Computed values

Formula  Symmetry  System  Theory  Phonon thermal conductivity (κ_ph) [W/(m K)]  Lattice thermal conductivity κ_pure of isotopically pure material [W/(m K)]  Lattice thermal conductivity at a grain size of 100 nm [W/(m K)]  Thermal diffusivity of the lattice [mm²/s]  Isochoric heat capacity per unit volume [MJ/(m³ K)]  Heat-capacity-weighted anharmonic phonon linewidth as a percentage of frequency
As2 Mn1 O6  P-31m  at 300 K  r2SCAN+U  14  14  9.8  5.3  2.73  1.0